First-principles data

crystal  case  method  remark  ¹⁷O quadrupolar coupling constant C_Q [MHz]  EFG asymmetry parameter η
am-InGaZnO4  O atom (neighbours Ga at 1.87 Å (which has 4 O), Zn at 1.97 Å (4 O), Zn at 2.04 Å (4 O), Zn at 2.16 Å (3 O); 2.62 Å from the defect) at an O vacancy holding two H (charge 0; as two H on metals; the missing O was bonded to 3 In and 1 Zn; nearest metals In at 1.8 Å, Zn at 2.0 Å, In at 2.2 Å, In at 2.6 Å and Ga at 3.5 Å)  LAK on r²SCAN geometries  such values missed their lab check; a learned potential made the glass; includes a lasting rearrangement of the glass  -2.98  0.81